{"compound": "bare θ-TaN(0001), ending in Ta", "system": "surface Ta atom (bonded to H and 3 N, and to O and C of the adsorbate; level with the adsorbate-free surface's top heavy atom) beside reacted acetic acid (split into C2H3O (on Ta), O (on Ta) and H (on Ta)), adsorbed at an areal density of 1.12/nm²", "method": "PBEsol ΔSCF on r2SCAN+rVV10 geometries", "remark": "its lab check passed, but had no case like this; the surface is metastable, as it has a lower form; its calibration, in a metal, may not carry over; other products may be lower", "core-level Ta 4f7/2 binding energy (from the Fermi level, calibrated to one measured line) [eV]": 22.97}
{"compound": "adsorbate-free Ta(110)", "system": "surface Ta atom (bonded to 10 Ta, and to W and Cl of the adsorbate; 0.1 Å below the adsorbate-free surface's top heavy atom) beside the adsorbed product of the step WCl4* → WCl3* + Cl* (earlier: WCl5 dissociates at its bond to Cl), adsorbed at an areal density of 0.81/nm²", "method": "PBEsol ΔSCF on r2SCAN+rVV10 geometries", "remark": "its lab check passed, but had no case like this; the product may have lower forms", "core-level Ta 4f7/2 binding energy (from the Fermi level, calibrated to one measured line) [eV]": 21.73, "core-level Ta 4f7/2 binding-energy shift (relative to the substrate's own line) [eV]": 0.16}